Calculated properties

r²SCAN+rVV10 predicts that C$_7$H$_6$ClFO$_3$S (P2$_1$/c, No. 14) has an average partial charge on carbon by Bader partitioning of 0.14 e, an average partial charge on hydrogen by Bader partitioning of 0.12 e, an average partial charge on oxygen by Bader partitioning of -1.33 e, an average partial charge on sulfur by Bader partitioning of 3.20 e, an average partial charge on chlorine by Bader partitioning of -0.20 e and an average partial charge on fluorine by Bader partitioning of -0.69 e.